With DFT (r2SCAN), we obtain for the Σ67 (972)[-111] symmetric tilt grain boundary in fcc Rh a shortest Rh–Rh interatomic distance of 2.35 angstrom.